Computed values

Task: estimate the harmonic transition-state theory on RPBE//rev-vdW-DF2 result for the elementary step SiIOCH(CH₂N(CH₃)₂)(CH₃)* → SiI* + dmap* on Ni/Si-terminated NiSi(010), axis setting b < a < c (dmap: 1-dimethylamino-2-propoxide) (remark: the saddle has no imaginary mode on a rigid slab).
Answer: log10 kf(200 °C) in s⁻¹ 10.0, log10 kf(300 °C) in s⁻¹ 10.3, log10 kf(400 °C) in s⁻¹ 10.6 and 300 °C reverse rate constant per site at unit coverages, log10(k/s⁻¹) 5.7

Q: What does DFT (r2SCAN) give for cleavage along the (110) plane of tetragonal barium titanium oxide (P4mm) (tetragonal perovskite, cut through one atomic plane with its atoms divided between the two faces, O-terminated on both) (remark: in r2SCAN the structure is unstable, or nearly so, even before it's strained; this cut was chosen for its relaxed work, and a flat one may break fewer bonds; on a k-mesh that may miss the band edges)?
A: The computed bandgap at a rigid opening displacement of 1.05 Å is 1.62 eV, the computed bandgap at a rigid opening displacement of 1.4 Å is 1.57 eV, the computed bandgap at a rigid opening displacement of 1.9 Å is 1.40 eV, the computed bandgap at a rigid opening displacement of 2.6 Å is 1.31 eV and the computed bandgap at a rigid opening displacement of 3.6 Å is 1.27 eV.

Q: What does DFT (r2SCAN) give for a Zn atom (bonded to 4 O; 3.47 Å from the defect) at interstitial H (charge -1; as a hydroxyl; nearest metals Zn at 2.5 Å, Ga at 2.5 Å, Zn at 2.5 Å, Ga at 2.7 Å and Zn at 3.0 Å) in In-Ga-Zn oxide (amorphous, 1:3:6 metal atomic ratio) (remark: such values missed their lab check; a learned potential made the glass; metals trap two of the electrons, and in HSE06 such forms are almost never as stable as charge +1; includes a lasting rearrangement of the glass)?
A: The C_Q(⁶⁷Zn) is 27.6 MHz and the quadrupolar asymmetry parameter ηQ is 0.86.

Task: estimate the r2SCAN+rVV10 result for orthorhombic antipolar Hf₀.₅Zr₀.₅O₂ (space group No. 61, Pbca) containing calcium on 6.25% of its cation sites and charge-balancing oxygen vacancies on 3.12% of its O sites (coherent with the (111) plane of the polar phase at -2% biaxial strain, in its own most stable orientation, one SQS supercell (Hf₁₅Zr₁₅Ca₂O₆₂)).
Answer: effective coordination number around O 3.4 and average bond length of O 2.124 angstrom

Task: estimate the DFT (r2SCAN) result for the Feᵢ defect in monoclinic zirconium oxide (lowest-energy state along the hop path) (remark: a rival form or path lies close; not checked against measurements).
Answer: relaxation volume ΔV_rel of the +3 charge state, Fermi energy at the valence band edge 6.7 Å^3 and relaxation volume (charge state +3, electron reservoir at the CBM) 7.1 Å^3

Task: estimate the DFT (PBEsol) result for a single rhodium atom on the (111) face of platinum (remark: the same calculation in r2SCAN+rVV10 missed its lab check on barriers).
Answer: lowest hopping diffusion barrier 0.247 eV

Task: estimate the ωB97M-V/SMD//B3LYP-D4 result for the aqueous Si-N bond-breaking etch reaction between two HF molecules and the Si(NHSiH₃)₂(NH₂)-NH₂ cluster model of SiN_x (associative mechanism, 3 additional explicit waters, preformed etchant complex at 1 mol/L) (remark: this method missed its lab check; the change with temperature is unreliable; ωB97M-V's Si-N barriers are far below those from measured etch rates).
Answer: Gibbs free energy barrier at 80 °C (largest rise from the reactants or any preceding minimum) 32.5 kJ/mol and log10 of the per-bond transition state theory rate in s⁻¹ at 80 °C with 1 M preformed etchant complex 8.1

Q: What does PW6B95-D3(BJ)//ωB97X-D3(BJ) give for the gas-phase reaction Al(CH₃CH(CH₃)O)(CH₃)₂ + Cl → Al(CH₃C(CH₃)O)(CH₃)₂ + HCl, an abstraction?
A: The ΔH of reaction at 298 K is -52.9 kJ/mol.

Q: What does r2SCAN on r2SCAN+rVV10 geometries give for the reaction Si-O + CH3OH → Si-OCH3 + H-O of one molecule with one Si-O bond in PSG with a 1:8 P:Si atomic ratio (modeled as Si₃₂P₄O₇₄) (representative scissile bond of 1.62 Å, attacked Si center 4-fold coordinated by O, departing O 2-fold by Si with a bond angle of 131°) (remark: barely checked against measurements; the glass is a bond-switching model; probably about 0.2 eV too low, to judge by coupled cluster on molecules)?
A: The E(TS) − E(free molecule) − E(empty glass) is 2.16 eV and the E_act with respect to the molecule's most favorable state next to the bond is 2.11 eV.

Task: estimate the r2SCAN+rVV10 result for one Li atom on free-standing pristine graphene, at 2% biaxial tension (at the transition state for passing through).
Answer: vertical distance from the sheet midplane 0.00 angstrom, Bader charge on the Li atom 0.79 e, distance of closest approach between Li and C atoms 1.57 angstrom and E_def(sheet) 1.75 eV

Q: What does r2SCAN ΔSCF on r2SCAN+rVV10 geometries give for a C atom (in C6H18N3Ti; bonded to 3 H and C; one of 2 alike) of the adsorbed product of the step N-Ti(NEtMe)3* + NH3 → N-Ti(NH2)(NEtMe)2* + HNEtMe (earlier: Ti(NEtMe)4 binds at N-H and loses NEtMe as HNEtMe) on TiN(111) with a complete NH monolayer at the would-be N positions (surface coverage 1.08 nm⁻²) (remark: not checked against measurements; an idealized termination; the product may have lower forms)?
A: The initial-state part of the C 1s shift (relative to C bonded to 3 H and C in gaseous Ti(NEtMe)4, after adding the adsorbate-free surface's work function) is -0.71 eV.

Task: estimate the DD-PBE0 result for hydrogen interstitial (H_i) in amorphous In-Si oxide with In:Si = 5:1 (Fermi level at the conduction band edge, relative to ½H₂) (remark: a learned potential made the glass; the activation energy is too high, to judge by measurements on In-Ga-Zn oxides).
Answer: σ(E_f,min + Em,LR) over samples, q = +1 0.13 eV